Calculated properties

With r2SCAN+U, we obtain for RbSr7Cu4(AsO4)7(SO4) (No. 6) a theoretical density of 4.14 g/cm³.
Calculations on MgZn3Se4 (P-43m) with r2SCAN+rVV10 yield a theoretical density of 4.77 g/cm³, a formation energy ΔE_cp relative to the most competing phases of 20 meV atom⁻¹ and a cohesive energy of 3.18 eV per atom.